Q: What does r2SCAN+rVV10 give for antipolar orthorhombic (Pbca) Hf0.5Zr0.5O2 with Sr on 6.25% of the cation sites and compensating vacancies on 3.12% of the O sites (clamped to the polar phase's (001) plane at +2% biaxial strain, in its own lowest orientation, one quasi-random Hf15Zr15Sr2O62 cell) (remark: not checked against measurements)?
A: The shortest pseudocubic lattice parameter is 4.952 Å, the length of the middle pseudocubic axis is 5.146 Å and the max(a_pc, b_pc, c_pc) is 5.380 Å.

Task: estimate the r2SCAN meta-GGA result for an H atom (neighbours Zn at 1.87 Å (which has 3 O), In at 1.92 Å (5 O), Zn at 1.93 Å (4 O); nearest O at 2.52 and 2.63 Å) at interstitial H (charge -1; as H on metal; nearest metals Zn at 1.9 Å, In at 1.9 Å, Zn at 1.9 Å, Zn at 3.2 Å and Zn at 3.2 Å) in amorphous In-Zn mixed oxide with a molar In-to-Zn ratio of 1:2 (remark: such values missed their lab check, which had only other elements; a learned potential made the glass; usually not the lowest form at this charge; includes a lasting rearrangement of the glass; the sign means little, as η is near 1).
Answer: C_Q(²H) 0.031 MHz and EFG tensor asymmetry 0.92

Q: What does ωB97M-V//ωB97X-D3(BJ) give for the pre-reaction complex of the gas-phase protolysis CuCl + HBr → CuBr + HCl (singlet) (remark: not checked against measurements)?
A: The relative enthalpy ΔH at 298 K (isolated reactants taken as zero) is -81.1 kJ/mol.

Q: What does harmonic transition-state theory on optB88-vdW//rev-vdW-DF2 give for the reaction Ru(cyclo[C(CHCH3)CHCHCHCH])(dmpd)* → Ru(dmpd)* + cyclo[C(CHCH3)CHCHCHCH]* on Ru(0001) (dmpd: 2,4-dimethylpentadienyl) (remark: the same calculation in rev-vdW-DF2 missed its lab check on barriers)?
A: The log₁₀(k_−1/s⁻¹), reverse step, per site with θ = 1 for each reacting adsorbate, T = 300 °C is 3.9.

Task: estimate the r2SCAN meta-GGA result for an O atom (bonded to 2 In and 1 Ga; 3.63 Å from the defect) at an O vacancy holding two H (charge 0; as two H on metals; the missing O was bonded to 3 In and 1 Ga; nearest metals Ga at 2.1 Å, In at 2.2 Å, In at 2.2 Å, In at 2.3 Å and In at 3.6 Å) in amorphous In-Ga oxide (In:Ga = 3:1) (remark: such values missed their lab check; a learned potential made the glass).
Answer: ¹⁷O NMR quadrupolar coupling parameter C_Q 4.51 MHz and EFG tensor asymmetry 0.15

Task: estimate the LAK on r2SCAN geometries result for a Ga atom (bonded to 4 O; 3.33 Å from the defect) at interstitial H (charge -1; as a hydroxyl; nearest metals In at 2.5 Å, Ga at 2.6 Å, Ga at 2.6 Å, In at 3.0 Å and Ga at 3.2 Å) in amorphous In-Ga mixed oxide with a molar In-to-Ga ratio of 1:5 (remark: such values missed their lab check; a learned potential made the glass; metals trap two of the electrons, and in HSE06 such forms are almost never as stable as charge +1).
Answer: ⁷¹Ga quadrupolar coupling constant C_Q -20.3 MHz

Q: What does r2SCAN+rVV10 give for ZnO with 8.33% cation-site Y doping compensated by 4.17% cation-site vacancies in the layered-hexagonal (h-BN-type) phase, layers held planar (stress-free, one quasi-random Zn42Y4O48 cell)?
A: The V per cation is 23.03 Å³ and the lattice parameter ratio c/a is 1.295.

Q: What does r2SCAN on r2SCAN+rVV10 geometries give for a surface Si atom (bonded to 3 N, and to Cl of the adsorbate; 0.4 Å above the adsorbate-free surface's top heavy atom) beside reacted BCl3 (split into BCl2 (on N) and Cl (on Si)) on bare β-Si3N4(10-10) (coverage 0.76 per nm²) (remark: other products may be lower)?
A: The ground-state Bader charge of Si is 3.06 e and the Bader charge of Si with the core hole (hole charge included) is 2.93 e.

Q: What does PBEsol on HSE06 geometries give for a tin–arsenic defect pair (SnSi–AsSi) in low quartz (SiO2) (charge 0, spin 1/2, about C1 symmetry, nucleus: Si with 4 O at 1.60 to 1.63 Å, 3.18 Å from the atom with the most spin) (remark: this charge is never the stable one; the isotropic part lacks core polarization)?
A: The ²⁹Si isotropic hyperfine coupling constant is -8.39 MHz and the axial component b of the ²⁹Si hyperfine tensor (A∥ = a + 2b) is -2.16 MHz.

Q: What does r2SCAN+rVV10 give for the reaction Si-O + HF → Si-F + H-O of one molecule with one Si-O bond in amorphous phase of CaMgSi2O6 (at one 1.62 Å bond picked for a low transition state, with the attacked Si bonded to 4 O, and the leaving O to 1 Si and 2 Mg at angles of 110° and 120° to the bond, with the molecule beside it, before it reacts) (remark: a learned potential made the glass; other bonds change too)?
A: The atoms-in-molecules (AIM) charge on the Si undergoing attack is 3.23 e, the q_Bader(leaving O) is -1.62 e, the Bader charge on the F atom of the molecule is -0.82 e and the transferred-H Bader charge is 0.76 e.

Task: estimate the ωB97M-V/SMD//B3LYP-D4 result for the second transition state in the aqueous cleavage of the Ge-Cl bond of Ge(OH)3-Cl by HCl (3 further explicit waters, etchant at 1 mol/L, its parts already together, associative path; at this point: Ge-Cl breaks).
Answer: Wiberg bond order between the central Ge and the leaving Cl 0.26, central Ge atomic charge (IAO) 1.54 e and q_IAO(leaving Cl) -0.68 e

Q: What does HSE06 hybrid DFT give for a nitrogen–carbon defect pair (NO–CO) in HfO2 in No. 29 (charge 0, spin 1/2, on the O site with 4 Hf at a mean 2.18 Å and the O site with 4 Hf at a mean 2.18 Å, about C1 symmetry, nucleus: N with 1 C at 1.45 Å and 4 Hf at 2.13 to 2.53 Å, part of the defect, 1.45 Å from the atom with the most spin) (remark: the electron may be partly the host's own)?
A: The isotropic ¹⁴N hfcc is 2.90 MHz, the axial part b of the ¹⁴N hyperfine interaction (A∥ = a_iso + 2b) is 7.66 MHz, the N↑ − N↓ in the atom's Voronoi cell is 0.156 electrons, the N_s↑ − N_s↓ in the atom's PAW sphere is 0.003 electrons and the l = 1 component of the spin population in the atom's PAW sphere is 0.087 electrons.

Task: estimate the HSE06 hybrid DFT result for a lead dopant on an aluminum site (PbAl) in sapphire (Al2O3) (net spin 0 μB at charge +1 and 1 μB at charge 0) (remark: such energies were too low in their lab check).
Answer: photon energy of vertical emission on electron capture at charge +1, if radiative 2.37 eV, vertical optical ionization energy, electron to the conduction band, initial charge state 0 5.42 eV, vertical optical emission energy, defect to valence band, charge 0 before capture 2.70 eV and Franck-Condon photoionization energy for hole release from charge +1 5.74 eV

Q: What does r2SCAN ΔSCF on r2SCAN+rVV10 geometries give for an O atom (bonded to C and Ti, and to Ni of the surface) of intact adsorbed Ti(OiPr)4 on clean NiSi(010) (Pnma setting, b the shortest axis) (coverage 0.44 per nm²) (remark: its lab check passed, but had no case like this; the thin slab distorts; the surface is metastable, as it has a lower form; partly dissociated, with a bond stretched by over 18%)?
A: The O 1s core-level binding energy relative to E_F (calibrated against one experimental peak) is 531.40 eV.

Task: estimate the harmonic transition-state theory on rev-vdW-DF2 result for the reaction Ni(CH2CHCH2)2* → Ni(CH2CHCH2)* + CH2CHCH2* on Ni-terminated δ-Ni2Si(100) (axes b < a < c) precovered with 5.7 Cl per nm² (1.05 nm² cell) (remark: this method missed its lab check on clean surfaces' barriers; the saddle has no imaginary mode on a rigid slab; close to its periodic image, so may depend on the cell's size; may be too fast, as any rise to the separated fragments isn't counted).
Answer: lg(k_fwd/s⁻¹) at 200 °C 7.5, lg(k_fwd/s⁻¹) at 300 °C 8.4, lg(k_fwd/s⁻¹) at 400 °C 9.1 and log10 of the unblocked reaction probability per gas-surface encounter at 300 °C (no blocking by the layer) 0.0

Task: estimate the HSE06 hybrid DFT result for a tantalum–lanthanum defect pair (TaHf–LaHf) in HfZrO4 in No. 7 (polar orthorhombic phase, Hf and Zr in alternate (001) planes, charge +1, spin 1/2, about C1 symmetry, nucleus: Zr with 7 O at 2.03 to 2.29 Å, 4.03 Å from the atom with the most spin) (remark: a lower, rearranged state exists; the isotropic part lacks core polarization).
Answer: ⁹¹Zr anisotropic hyperfine coupling constant b (A∥ = a + 2b) -5.39 MHz

Task: estimate the r2SCAN meta-GGA result for the Si_2O≡Si• center near the interface in model 2 of HfO2/SiO2 on Si(001) (0.5 Å into the Si from interface 4, the lower (001) face of Si against SiO2, total charge 0, reaction: Si-H → H in one of that atom's back bonds) (remark: one path at one site in one model; the same calculation in HSE06 missed its lab check).
Answer: E_a,fwd 1.95 eV, backward barrier 0.09 eV and energy change of the reaction (products minus reactants) 1.87 eV

Task: estimate the harmonic transition-state theory on r2SCAN+rVV10//rev-vdW-DF2 result for the reaction Rh(CH2CHCHCH2)(Cp)* → Rh(Cp)* + CH2CHCHCH2* on Rh(111) precovered with 10.2 O per nm² (1.57 nm² cell) (remark: the same calculation in rev-vdW-DF2 missed its lab check on clean surfaces' barriers; any barrier to entering the layer is left out; DFT didn't follow the whole path; the slab's lower magnetic state isn't used; may be too fast, as any rise to the separated fragments isn't counted).
Answer: log10 of the unblocked reaction probability per gas-surface encounter at 300 °C (no blocking by the layer) 0.0

Q: What does HSE06 on r2SCAN geometries give for a Ga atom (bonded to 6 O; 3.44 Å from the defect) at an O vacancy (charge +2; the missing O was bonded to 4 In; nearest metals In at 2.0 Å, In at 2.2 Å, In at 2.3 Å, In at 2.3 Å and Ga at 3.4 Å) in In-Ga-Zn oxide (amorphous, 10:1:1 metal atomic ratio) (remark: such values missed their lab check; a learned potential made the glass)?
A: The ⁷¹Ga quadrupolar coupling constant C_Q is -8.5 MHz.

Task: estimate the G0W0@ωB97X-D3(BJ)//ωB97X-D3(BJ) result for gaseous Te(OH)(OtBu) (name: (tert-butoxo)(hydroxo)tellurium) (remark: not checked against measurements).
Answer: ionisation energy of occupied level 8, counted from the highest, degenerate levels grouped 13.3 eV, ionisation energy of occupied level 9, counted from the highest, degenerate levels grouped 14.2 eV, ionisation energy of occupied level 10, counted from the highest, degenerate levels grouped 15.3 eV, ionisation energy of occupied level 11, counted from the highest, degenerate levels grouped 15.5 eV, ionisation energy of occupied level 12, counted from the highest, degenerate levels grouped 15.6 eV and ionisation energy of occupied level 13, counted from the highest, degenerate levels grouped 16.4 eV

Q: What does PBEsol on r2SCAN+rVV10 geometries give for a short-circuited TiN(111)/HfO2(001)/TiN(111) capacitor with a polar Pca2_1 film and Ti-terminated electrodes (8 cation planes thick, rock-salt TiN strained to fit the film, abrupt single-domain model, polarization counted from cubic fluorite, with 1/2 O added for each outermost cation at its top interface, polarized away from the top interface) (remark: the same calculation in HSE06 missed its lab check)?
A: The Φ_n (P pointing away from the interface) is 0.83 eV, the Φ_n (P pointing toward the interface) is 1.15 eV, the p-type Schottky barrier with polarisation pointing away from the interface is 3.58 eV and the p-type Schottky barrier with polarisation pointing towards the interface is 3.25 eV.

Task: estimate the PBEsol on HSE06 geometries result for a strontium–niobium defect pair (SrZr–NbZr) in baddeleyite (ZrO2) (charge -2, spin 1/2, about C1 symmetry, nucleus: Nb with 7 O at 1.94 to 2.29 Å, part of the defect and with the most spin) (remark: not checked against measurements).
Answer: ⁹³Nb quadrupolar coupling constant (C_Q) -96.1 MHz

Q: What does HSE06 on r2SCAN+rVV10 geometries give for non-centrosymmetric orthorhombic Pca21 ZrO2 co-substituted with N on 3.12% of the anion positions and Cl on 3.12% of the anion positions (stress-free, Zr32O60N2Cl2 cell, uniform polarization reversal through the tetragonal structure)?
A: The calculated band-gap energy (at the transition state) is 4.94 eV.

Q: What does r2SCAN meta-GGA give for interstitial K in amorphous Ta75Si25 (relaxed from the largest voids, mean over sites) (remark: a learned potential made the glass)?
A: The QTAIM charge of K at the saddle point of the hop with the smallest migration barrier is 0.41 e, the QTAIM atomic volume of K at the saddle point of the hop with the smallest migration barrier is 13.7 Å³, the magnetic moment on K at the transition state for the lowest-energy-barrier hop is 0 Bohr magnetons and the K nearest-neighbor distance in the transition state of the easiest hop is 2.55 Å.

Task: estimate the HSE06 hybrid DFT result for Ca on Ga's site next to Ge on Ga's site in beta-Ga2O3 in C2/m (charge +1, spin 1/2, on the Ga site with 4 O at a mean 1.84 Å and the Ga site with 6 O at a mean 2.00 Å, about C1 symmetry, nucleus: Ca with 6 O at 2.18 to 2.31 Å, part of the defect, 2.31 Å from the atom with the most spin) (remark: the isotropic part lacks core polarization).
Answer: ⁴³Ca Fermi contact coupling 2.27 MHz and anisotropic ⁴³Ca hyperfine constant b (A∥ = a + 2b) -0.37 MHz

Task: estimate the result of a mean-field microkinetic model on optB88-vdW//rev-vdW-DF2 (worse than guessing on published processes) for W-on-W(110) thermal ALD, Cp2WH2 pulse then O2 pulse (doses: 10 Pa for 2 s then 100 Pa for 10 s, with 5 s purges) (remark: this model missed its lab check; the growth of metal is probably false, as such processes give oxides; the precursor already loosens a ligand as it lands; the model has no sink for the precursor's carbon, so any that stays limits growth; no sign that the precursor is stable; saturation is unsure, as dense layers rebuild the surface).
Answer: highest temperature of the ALD window, scanned from 50 to 400 °C 400 °C

Task: estimate the LC-ωPBE-D3(BJ)/SMD//B3LYP-D4 result for the aqueous cleavage of the Ge-O bond of Ge(SiH3)3-OH (a cluster model of SiGe) by OH⁻ (3 further explicit waters, etchant at 1 mol/L, associative path) (remark: this method missed its lab check).
Answer: ΔG‡ at 25 °C (maximum rise in G from the reactants or any prior minimum) 33.3 kJ/mol and log10 k (Eyring, per bond, k in s⁻¹, 25 °C, 1 M etchant) 7.0

Q: What does RPBE//r2SCAN+rVV10 give for the reaction Sn(OiPr)2* + 2 F* → Sn vacancy + SnF2(OiPr)2(g) at a top Sn atom (originally bonded to 5 O and 1 F) on fluorinated rutile SnO2(110) (9.3 F/nm²) (1.29 nm² cell) (remark: not checked against measurements; a state may be metastable; sensitive to the slab's thickness)?
A: The desorption energy (E_des) of the etch product is 0.57 eV.

Task: estimate the r2SCAN meta-GGA result for an H atom (neighbours In at 1.94 Å (which has 5 O), In at 1.99 Å (5 O); nearest O at 2.71 and 2.74 Å) at an O vacancy holding two H (charge 0; as two H on metals; the missing O was bonded to 4 In; nearest metals In at 2.1 Å, In at 2.2 Å, In at 2.4 Å, In at 2.6 Å and In at 3.8 Å) in amorphous In-Ga-Zn oxide (In:Ga:Zn = 3:1:1) (remark: such values missed their lab check, which had only other elements; a learned potential made the glass; the structure isn't a minimum in HSE06).
Answer: C_Q(²H) 0.050 MHz and EFG tensor asymmetry 0.19

Task: estimate the binary-encounter-Bethe (BEB) theory on Hartree-Fock orbitals with an ωB97M-V threshold result for gaseous SiCl2(thf) (name: dichloro(tetrahydrofuran)silicon) (remark: this method missed its lab check).
Answer: total electron ionization (EI) cross-section maximum 20.3 Å²

Q: What does optB88-vdW//rev-vdW-DF2 give for cleavage of SiH2I2* into SiHI2* + H* on a NiSi2(111) slab terminated by Si and pre-covered by 7.8 CO per nm² (1.15 nm² cell) (remark: the same calculation in rev-vdW-DF2 missed its lab check on clean surfaces' barriers; the layer has a lower arrangement that the search missed; the surface itself rearranges; counts from the reactant's rearranged layer; the top may be too high, as its layer is in a higher form than the reactant's; the layer is metastable; it binds differently on the clean surface)?
A: The transition-state destabilization relative to the clean surface, both energies referenced to the gas (positive = less stable) is 0.36 eV.

Task: estimate the r2SCAN+rVV10//rev-vdW-DF2 result for the reaction W(cyclo[CCHCHCHCHCH])* → W* + cyclo[CCHCHCHCHCH]* on Si-terminated tetragonal WSi2(112) precovered with 14.5 Si per nm² (1.24 nm² cell) (remark: the same calculation in rev-vdW-DF2 missed its lab check on clean surfaces' barriers; the surface itself rearranges; the layer rearranges into a higher form than its reference, and a lower one may exist; the search may have missed a lower arrangement of the layer).
Answer: E_TS − E_IS, with the adsorbed reactant as initial state 0.73 eV